compound  space group  case  theory  remark  result
PtNiGeSi  Pmc21  (010) surface, 5.9 Å film  GGA-PBE  -  workfunction 4.68 eV
PbNaKP2  P-4m2, No. 115  -  GGA-PBEsol  -  calculated bandgap 0.00 eV
α-TiNI  Pmmn  sheet, 2 layers  PBE+D3(BJ)  -  mean nearest-neighbour distance 2.272 Å; geometric thickness (center to center of the outermost atoms) 14.67 Å; mean layer spacing 8.895 Å
Nb3CN2  P-6m2, No. 187  -  GGA-PBEsol  -  a 2.964 Å; unit-cell edge length c 8.541 Å
Ag  Fm-3m, No. 225  C_i⁰, 27-atom cell, from the pure elements  PET-OMat-S (machine-learned potential)  -  formation enthalpy 3.80 eV
SnZnO3  -  slab cut parallel to the (001) plane, about 12 Å thick  GGA-PBE  -  calculated bandgap 1.58 eV
ZnO  -  slab cut parallel to the (10-10) plane, about 14 Å thick, with Cd for the outermost Zn  HSE06@PBE  -  CBM depth below vacuum 4.45 eV
PtSnS2Se2  P2/m, No. 10  -  PBE+D3(BJ)  -  cell volume per atom 21.5 Å3/atom
CsCl-type AlRu  -  (110) facet, 12.6 Å film  LDA  doubtful: it includes the strain energy of another functional's geometry  γ_surf 2.69 J/m2
Cd2Hg2Se2TeS  Cmm2, No. 35  -  HSE  doubtful: it includes the strain energy of another functional's geometry  ΔH_mix relative to HgCdSeTe (Pmm2) and HgCdSeS (Pmm2) 8.674 meV/atom
La2Mg17  R-3m  Lu substituting for La, 1 in 4  r²SCAN  -  substitution energy E_sub 1.18 eV
La3Y  P63/mmc  -  GGA-PBE  -  D(E) averaged from about 0.4 eV below to about 0.4 eV above EF 1.773 states/eV per atom